First-principles data

| crystal | symmetry | case | method | result |
|---|---|---|---|---|
| Al17O21N3 | P1 | - | DFT (r2SCAN) | static dielectric constant ε_0 9.2 |
| NdPO4 | P21/c | temp. 600 K | DFT (r2SCAN) | median free path ℓ of the phonons that carry heat 9.5 nm; κ-weighted median phonon speed 2.8 km s⁻¹; thermal-conductivity-weighted median phonon lifetime 3.0 ps |